Computed values

r²SCAN and r²SCAN+rVV10 predicts that BaGa4Se7 [Pc] (remark: signs depend on the cell's orientation) has a Pockels coefficient (r33) of -4.31 pm/V, a Pockels coefficient (r23) of 2.37 pm/V, a Pockels coefficient (r51) of 2.20 pm/V, a Pockels coefficient (r13) of 2.10 pm/V, a Pockels coefficient (r42) of 2.03 pm/V and a Pockels coefficient (r53) of -1.80 pm/V.